We ran PBE on cubic In3MgAg8La4 (space group Pm-3m, no. 221) (remark: doubtful: the cell and its end members may not have kept one structure) and found that its energy of mixing from LaAg2In and LaAg2Mg in the Fm-3m structure is 2.312 meV/atom.